Calculated properties

Crystal; Space group; Case; Theory; Result
MnFe2Co; P4/mmm; -; r²SCAN; average volume per atom 11.9 A^3/atom
rhombohedral PbMgO3; R3c; element: Pb; PBEsol, harmonic; PBEsol rms displacement of Pb along one axis at 298 K 0.065 angstrom
trigonal Cs2K3Cu7P4; P3m1; -; r²SCAN; computed bandgap 1.34 eV
trigonal TaMnSb2; P-3m1; -; PBE with spin-orbit coupling in second variation; "magneto-crystalline anisotropy coefficient K within GGA-PBE -5.48 MJ/m³; magnetocrystalline anisotropy energy per magnetic atom (PBE) -2.987 meV; PBE orbital magnetic moment of the most magnetic atom 0.095 μB"